Simulation summary

* NiCu3 (C2/m), neutral O in an interstitial position, 32-atom cell: v2-sregTM (remark: doubtful: the average over energy may be far from the value at the Fermi level itself, and can even change the other way) average DOS within approximately ±0.4 eV of the Fermi level 0.493 states/eV per atom